Computed values

## Co2CuAl3 (space group P4/mmm), (101) surface, 10.8 Å film
HSE06 results
remark: doubtful: the cells may be in different spin or electronic states, so their differences needn't come from the stated change
DOS within ~0.2 eV of EF: 0.250 states/eV per atom

## Y4Al2O (space group I4/mmm), (100) surface, 11.4 Å film
HSE06 results
DOS within ~0.2 eV of EF: 0.602 states/eV per atom

## Nb4NiAs (space group P4/mcc), (101) surface, 3.9 Å film
r²SCAN results
DOS within ~0.2 eV of EF: 0.856 states/eV per atom

## IrCo3Ni (space group R3m), (11-20) surface, 6.4 Å film
r²SCAN results
DOS within ~0.2 eV of EF: 0.916 states/eV per atom
spin polarization around the Fermi energy: -51.44 %
largest on-site spin moment: 2.130 μB

## ZrTiC2 (space group R-3m), (11-20) surface, 4.8 Å film
HSE06 results
remark: doubtful
DOS within ~0.2 eV of EF: 0.351 states/eV per atom

## Ta2Pt (space group I4/mmm), (101) surface, 13.7 Å film
PBEsol results
DOS within ~0.2 eV of EF: 0.832 states/eV per atom

## ZrRuNiIn (space group F-43m), (110) surface, 9.0 Å film
HSE12s results
DOS within ~0.2 eV of EF: 0.428 states/eV per atom

## BaYPt2P2 (space group P-3m1), (11-20) surface, 4.1 Å film
r²SCAN results
remark: doubtful
DOS within ~0.2 eV of EF: 0.397 states/eV per atom

## Cu6Al (space group R-3m), (11-20) surface, 3.9 Å film
PBEsol results
DOS within ~0.2 eV of EF: 0.385 states/eV per atom

## Fe2Pt3Ni (space group P4/mmm), (110) surface, 5.7 Å film
HSEsol results
remark: doubtful: the run may have ended in a false, metastable or unconverged electronic or spin state
DOS within ~0.2 eV of EF: 0.248 states/eV per atom
spin polarization around the Fermi energy: -17.88 %
largest on-site spin moment: 3.572 μB

## Ti3Mo3Al2 (space group R32), (10-10) surface, 6.1 Å film
r²SCAN+SOC results
DOS within ~0.2 eV of EF: 0.897 states/eV per atom

## Ca2PtP (space group Amm2), (010) surface, 6.4 Å film
r²SCAN+SOC results
DOS within ~0.2 eV of EF: 0.574 states/eV per atom

## CaMg5Cu2 (space group Immm), (010) surface, 12.3 Å film
LDA results
remark: doubtful
DOS within ~0.2 eV of EF: 0.594 states/eV per atom

## La2CoAg (space group P2_1/m), (010) surface, 11.1 Å film
r²SCAN+rVV10 results
DOS within ~0.2 eV of EF: 0.874 states/eV per atom

## TiW2Mn (space group F-43m), (110) surface, 6.5 Å film
optB86b-vdW results
DOS within ~0.2 eV of EF: 1.186 states/eV per atom
spin polarization around the Fermi energy: -1.19 %
largest on-site spin moment: 2.039 μB

## Mg3Y3Rh2Zn (space group P-62m), (10-10) surface, 19.2 Å film
WC results
DOS within ~0.2 eV of EF: 0.692 states/eV per atom

## ScHf4Rh5 (space group P4/mmm), (110) surface, 9.2 Å film
HSE06 results
DOS within ~0.2 eV of EF: 0.405 states/eV per atom

## Sr2ZnAl3 (space group Cm)
OFR2 results
DOS within ~0.2 eV of EF: 0.409 states/eV per atom

## Sr6Rh2Ag (space group P-31m), (11-20) surface, 7.4 Å film
PBEsol results
remark: doubtful
DOS within ~0.2 eV of EF: 0.644 states/eV per atom

## Ru3Co2 (space group P-3m1), (10-10) surface, 6.8 Å film
r²SCAN results
DOS within ~0.2 eV of EF: 1.109 states/eV per atom
spin polarization around the Fermi energy: -8.76 %
largest on-site spin moment: 2.069 μB

## Ru2PtNiAl4 (space group P4/mmm)
r²SCAN+rVV10 results
DOS within ~0.2 eV of EF: 0.253 states/eV per atom

## Ag4Zn5Al (space group P4/mmm)
HSE06 results
DOS within ~0.2 eV of EF: 0.253 states/eV per atom

## Ti4In, (010) film, about 8 Å thick ({001} on the underlying tetragonal axes), with Tl for the outermost In
HSE12 results
DOS within ~0.2 eV of EF: 0.256 states/eV per atom
spin polarization around the Fermi energy: 2.73 %
largest on-site spin moment: 1.379 μB

## AuSnBi2 (space group Pmmn), (100) surface, 3.9 Å film
mBEEF results
remark: doubtful
DOS within ~0.2 eV of EF: 0.498 states/eV per atom

## YNi2Al2 (space group I4/mmm), (100) surface, 7.9 Å film
HSE12s+SOC results
remark: doubtful
DOS within ~0.2 eV of EF: 0.505 states/eV per atom

## Ta2Nb2C3 (space group R-3m), (10-11) surface, 10.7 Å film
HSE06 results
remark: doubtful: the cells may differ in a second way, such as a distortion that only some of them made, so their differences needn't come from the stated change
DOS within ~0.2 eV of EF: 0.292 states/eV per atom

## hexagonal MgB2, (10-11) surface, 10.6 Å film
HSE06 results
DOS within ~0.2 eV of EF: 0.187 states/eV per atom

## CaCu2Al (space group R-3m), (11-20) surface, 12.6 Å film
vdW-DF-C09 results
DOS within ~0.2 eV of EF: 0.567 states/eV per atom

## Ti2Pt3Cu3 (space group R32), (10-10) surface, 10.1 Å film
HSE12s results
DOS within ~0.2 eV of EF: 0.425 states/eV per atom

## Pt5Ni, (010) film, about 12 Å thick, with Pd for the outermost Pt
vdW-DF2 results
DOS within ~0.2 eV of EF: 1.689 states/eV per atom
spin polarization around the Fermi energy: -28.93 %
largest on-site spin moment: 0.698 μB

## MnAsSe (space group P2_1/c), (001) surface, 8.0 Å film
PBEsol results
DOS within ~0.2 eV of EF: 0.559 states/eV per atom
spin polarization around the Fermi energy: -21.10 %
largest on-site spin moment: 2.451 μB

## Ti6Ru5Ir (space group Immm), (001) surface, 19.4 Å film
optB88-vdW results
DOS within ~0.2 eV of EF: 0.507 states/eV per atom